Q: What does PBE0-D3(BJ)//ωB97X-D3(BJ) give for the gas-phase dissociation Sn(vinyl)3 → Sn(vinyl)2 + C2H3 (remark: not checked against measurements)?
A: The bond dissociation energy (BDE) at 0 K is 1.85 eV.

Task: estimate the B2GP-PLYP-D3(BJ)//ωB97X-D3(BJ) result for the gas-phase dissociation HNsBu2 → CH3CHNHCH(CH3)CH2CH3 + C2H5 (parent molecule: di-sec-butylamine) (remark: not checked against measurements).
Answer: bond dissociation energy (BDE) at 0 K 3.23 eV